DFT results

r2SCANh predicts that a N_O center (site 1 of 4) in CdZnSnO4 [Pmc2_1, orthorhombic] (6.25% N) (remark: doubtful: the k-mesh, or the interpolation on it, may be too coarse) has a total spin moment per cell of 1.004 Bohr magnetons.

PET-OMAD-S (machine-learned potential) gives a neutral Hg vacancy in ZnHgSTe [P3m1] (36-atom cell, from the pure elements) a ΔE_f of 1.81 eV.

DFT-PBEsol gives a V_Se[0] center (6-fold site) in Ti3Se4 [P6_3/m, hexagonal] (28-atom cell) an average outward movement of the atoms coordinating the defect site of 0.018 Å and a maximum displacement of a host atom from its unrelaxed position of 0.071 Å.

PW91 gives a Sb_Mg[0] center in trirutile MgSb2O6 (36-atom cell, from the pure elements) (remark: doubtful: it includes the strain energy of another functional's geometry) a ΔE_f of 7.81 eV.

DFT-PBE gives Zr3Cu4Si2 [P-62m, hexagonal] a DOS near E_F (about ±0.4 eV) of 0.419 states/eV per atom.

DFT-r2SCAN gives the (11-20) facet of ordered In0.75Ga0.25N [R3m, rhombohedral] (3.4 Å film) (remark: doubtful: it includes the strain energy of another functional's geometry) a specific surface energy of 1.24 J/m^2.

PET-OMat-S (machine-learned potential) predicts that the (0001) surface of corundum-type V2O3 [R-3c] (7.2 Å film) has a specific surface energy of 1.31 J/m^2.

DFT-PBE predicts that MnAu2Al [Fm-3m, cubic] has a magnetization M of 0.97 μB/atom. Experimentally, it has a saturation moment per atom of 1.05 μB (L21, spontaneous magnetisation at 4.2 or 5 K).

DFT-PBEsol gives the (001) facet of SnC [Pnnm, orthorhombic] (5.3 Å film) a mean nearest-neighbour distance of 1.804 Å, a film thickness measured between the outermost atomic centers of 3.855 Å and a shortest interatomic distance d_min of 1.314 Å.

DFT-r2SCAN predicts that a N_O center (site 1 of 2) in Li2ZrWO6 [R3, rhombohedral] (16.7% N) has a total spin moment per cell of 1 Bohr magnetons and a maximum site-projected spin moment of 0.284 Bohr magnetons.

MACE-MPA-0 (machine-learned potential) gives Sn substituting for Zr (6-fold site) in Zr4Ni2N [Fd-3m] (1 in 16) a ΔE_sub of -0.37 eV.

PET-OMAD-S (machine-learned potential) predicts that the (11-20) facet of Ga2NAs [P3m1, trigonal] (7.1 Å film) has a specific surface energy of 0.13 J/m^2.

PBE+D3(BJ) predicts that the (100) facet of GaIn2NAs2 [I-4m2, tetragonal] (4.0 Å film) has an electron affinity χ of 4.25 eV.

SevenNet-0 (machine-learned potential) gives the (110) surface of Ni2MgSn [Fm-3m] (6.5 Å film) a specific surface energy of 0.85 J/m^2.

SCAN gives Ge4TeSe3 [R3m] a conduction-band effective mass of 0.27 m₀.

DFT-PBE gives a (11-20)-cut slab of ordered Ba0.5Sr0.5O (about 8 Å thick ({110} on the underlying cubic axes), with Pb for the outermost Ba) an electron affinity χ of 1.35 eV.

PET-MAD-S 1.6 (machine-learned potential) gives CaSnTe2 [P4/mmm, tetragonal] an atomic volume of 32.4 Å3/atom.

DFT-PBEsol predicts that Ni substituting for Si in CeRu2Si2 [I4/mmm] (25% Ni) (remark: doubtful) has a DOS near E_F (about ±0.4 eV) of 1.376 states/eV per atom and a maximum site-projected spin moment of 0.000 Bohr magnetons.

DFT-PBEsol gives the (110) facet of CoPt2Ni [Pmmm, orthorhombic] (6.4 Å film) a specific surface energy of 2.08 J/m^2.

SevenNet-l3i5 (machine-learned potential) gives the (110) surface of Co2PtAl [Pmmm] (4.3 Å film) a specific surface energy of 1.90 J/m^2.

DFT-PBEsol gives a sheet of HfSn3S6Se2 a calculated VBM–CBM gap of 0.41 eV.

DFT-PBEsol gives L11 PtCu a DOS near E_F (about ±0.4 eV) of 0.504 states/eV per atom.

HSE06@PBE predicts that the (110) facet of HfSiO4 [F-43m, cubic] (5.8 Å film) has an electron affinity χ of 2.69 eV.

DFT-PBE predicts that the (110) facet of LiSi2N3 [Cmc2_1, orthorhombic] (9.2 Å film) has an IP of 5.51 eV.